DFT results

[r2SCAN on HSE06 geometries] rock-salt MgO, Mg monovacancy, charge +2, spin 2, about D4h symmetry, nucleus: Mg with 6 O at 2.07 to 2.14 Å, 2.14 Å from the atom with the most spin, mean of 8 alike (remark: HSE06, which gave the structure, may spread the hole too far; the isotropic part lacks core polarization): isotropic ²⁵Mg hyperfine coupling a = 0.74 MHz, axial ²⁵Mg hyperfine coupling b (A∥ = a + 2b) = -0.04 MHz
[optB88-vdW//rev-vdW-DF2] cyclopentadienyl adsorbates on iridium (111), 1.61 nm² surface supercell (remark: not checked against measurements; at best metastable in rev-vdW-DF2; a forced packing, past saturation): mean formation energy per adsorbate (5.0 per nm², against CH4(g) and H2(g)) = 5.89 eV
[B2GP-PLYP-D3(BJ)//ωB97X-D3(BJ)] Cl-loss channel forming AlHCl⁻ in DEA to gaseous AlHCl2 (remark: not checked against measurements): thermochemical threshold energy at 0 K = 3.52 eV
[optB88-vdW//r2SCAN+rVV10] bare copper(111), reaction RuO4 → RuO3* + O* at a full inhibitor layer of benzenethiol (bound by PhSH → C6H5S* + ½ H2; 5.4 per nm²), less one molecule per cell,, 1.48 nm² surface unit cell (remark: not checked against measurements; the inhibitors move aside, over an unknown barrier): reaction energy (from the separated reactants to the adsorbed products) = -1.54 eV
[r2SCAN-D4//ωB97X-D3(BJ)] TaI5 + SiH2 → Ta(SiH2I)I4 (insertion, gas phase) (remark: the same calculation in ωB97M-V missed its lab check on transition metals' reaction enthalpies; the bond is only partly broken in the product): reaction enthalpy at 298 K = -233.1 kJ/mol
[ωB97M-V/SMD//B3LYP-D4] H2O + Si(SiH3)(OSiH3)3 → SiH3(OH) + Si(OH)(SiH3)(OSiH3)2 (in water), un-ionized molecules at 1 M in pure water, without explicit solvation (remark: checked against only a few measurements): Gibbs energy of reaction at 25 °C = 8.2 kJ/mol, electronic energy of reaction = 21.7 kJ/mol
[HSE06-D3(BJ)//r2SCAN+rVV10] chlorine-terminated Si(001)-2×1 surface, neutral C atom on Si's site, surface cell area 2.36 nm² (remark: r2SCAN+rVV10 missed its lab check): segregation energy from the ninth atomic layer to the sixth atomic layer (negative if favourable) = -0.03 eV
[ωB97M-V/SMD//B3LYP-D4] Al–O bond cleavage in Al(OH)2(H2O)-OAl(OH)2(H2O) (a cluster model of Al2O3) by H2O2 in aqueous solution with the reagent's O–O bond left intact, 3 additional explicit H₂O, etchant at 1 mol L⁻¹, path starting with binding of the new group at the metal center (remark: this method missed its lab check; the metal has fewer neighbors than in many solids, so may react far more easily than its film; the metal may hold too few waters; ωB97M-V's barriers on metals are below measured ones; forms with a further bridge, which can be much lower, were left out): gas-phase electronic part of the Gibbs energy barrier at 25 °C = 78.0 kJ/mol, continuum solvation part of the Gibbs energy barrier at 25 °C = -29.7 kJ/mol, zero-point part of the Gibbs energy barrier at 25 °C = 1.4 kJ/mol, thermal enthalpy part of the Gibbs energy barrier at 25 °C = -5.9 kJ/mol, entropic (-TΔS) part of the Gibbs energy barrier at 25 °C = 12.1 kJ/mol
[ωB97X-D3(BJ)] gaseous CH2FBr⁺, doublet, cation of: bromofluoromethane: C-H distance (center to ligand) = 1.098 Å, C-F distance = 1.309 Å, C-Br distance = 2.003 Å, Br-C-F angle = 110 degrees, Br-C-H angle = 102 degrees, F-C-H angle = 114 degrees
[r2SCAN+rVV10//rev-vdW-DF2] MoI3* → MoI2* + I* on Mo(321) (remark: the same calculation in rev-vdW-DF2 missed its lab check; a bond is so stretched that an adsorbate may be little more than its pieces): activation barrier from the adsorbed reactant = 0.06 eV
[DD-r2SCAN] α-Al2O3 (space group R-3c), Al monovacancy, spin magnetic moments of 2 and 3 μB in charge states +1 and 0, respectively, metastable in charge state 0: transition level above valence band (+1/0) = 1.85 eV, transition level below conduction band (+1/0) = 8.30 eV
[DD-PBE0] substitutional hydrogen on an oxygen site, H_O, in amorphous indium gallium zinc oxide (In:Ga:Zn = 2:1:1) (remark: a learned potential made the glass; not checked against measurements): standard deviation over sites of the lowest single-hop barrier (charge +1, from H on metal to a hydroxyl) = 0.29 eV, standard deviation over sites of the lowest single-hop barrier (charge +1, H moves among the metals) = 0.56 eV